Simulation summary

We ran LC-ωPBE-D3(BJ)/SMD//B3LYP-D4 on the NH3-aided aqueous reaction of water with the GeO2 model cluster Ge(OH)3-OGe(OH)3 that breaks the Ge–O bond (3 further explicit waters, etchant at 1 mol/L, associative path) (remark: this method missed its lab check; the change with temperature is unreliable) and found that its decadic logarithm of the Eyring–Polanyi rate per bond in s⁻¹ at 80 °C with etchant at 1 mol dm⁻³ is 5.5.
We ran rev-vdW-DF2//r2SCAN+rVV10 on tricarbonyl(trimethylenemethane)ruthenium adsorbed on a full inhibitor layer of pivalic acid (bound by tBuCOOH + OH* → C5H9O2* + H2O; 2.8 per nm²), less one molecule per cell, on OH-terminated amorphous SiO2 (4.1 OH nm⁻²) (1.45 nm² cell) (remark: not checked against measurements; one patch of a glass that a learned potential made; the slab has a lower form) and found that its ΔE_ads for the molecularly adsorbed state (negative = stable) is -0.64 eV.
We ran scalar-relativistic CCSD(T) on an isolated system of one neutral titanium atom and one neutral barium atom (lowest electronic state found, classical scattering by the repulsive part of the potential, by centre-of-mass energy) (remark: not checked against measurements; a point of its curve is missing; less sure, as one determinant describes the pair poorly) and found that its momentum-transfer cross section at 100 eV is 4.79 Å², its momentum-transfer cross section at 300 eV is 2.92 Å², its momentum-transfer cross section at 1000 eV is 1.49 Å² and its momentum-transfer cross section at 3000 eV is 0.768 Å².
When L12 Al3Lu(111) roughened by 0.5 monolayer of its own atoms on random lattice sites (mean of 2 samples, 120 Å² surface cell) is calculated with PBEsol + Boltzmann transport (remark: the same calculation in r2SCAN missed its lab check on pure metals), the non-specularity 1 − p of electron scattering (0 if specular) is 0.821 and the resistivity increase due to surface scattering times film thickness, per surface, for thick films is 17.39 μΩ cm nm.
We ran r2SCAN+rVV10 on polar orthorhombic (Pca21) ZrO2 with Ge on 6.25% of the cation sites ((111) film at 0% biaxial strain, one quasi-random Zr30Ge2O64 cell) (remark: not checked against measurements) and found that its average clamped static dielectric constant is 26.6, its static relative permittivity ε_r along the film normal at constant strain is 27.9, its mean high-frequency relative permittivity is 4.99, its ε_11^S (static, a = long axis) is 20.4, its ε_b at fixed strain (static) is 28.9 and its κ along the polar axis c (static, fixed strain) is 30.5.
When S-site O in free-standing GaS single layer is calculated with r2SCAN+rVV10 (remark: not checked against measurements), the ΔH_f of the neutral defect from O2 gas and α-S is -1.39 eV.
When SiBr4 on the bare iridium (111) surface (coverage 0.98 per nm², reacted: split into SiBr2 (on Ir) and 2 × Br (on Ir), 2 Br-Si bonds opened) is calculated with r2SCAN+rVV10 (remark: this method missed its lab check; other products may be lower), the reactive adsorption energy from the gas (negative if exothermic) is -3.39 eV.
When the bond-breaking step that turns adsorbed TiNF2 into adsorbed TiNF plus fluorine adatom on N/Ti-terminated TiN(100) is calculated with harmonic transition-state theory on rev-vdW-DF2 (remark: this method missed its lab check on barriers), the lg(k_fwd/s⁻¹) at 200 °C is -8.6, the lg(k_fwd/s⁻¹) at 300 °C is -4.8, the lg(k_fwd/s⁻¹) at 400 °C is -2.2 and the log₁₀(k_−1/s⁻¹), reverse step, per site with θ = 1 for each reacting adsorbate, T = 300 °C is 4.9.